First-principles data

formula	symmetry	method	volume [Å³/atom]
LaHfAs	P4/nmm	PET-MAD-S 1.6 (machine-learned potential)	24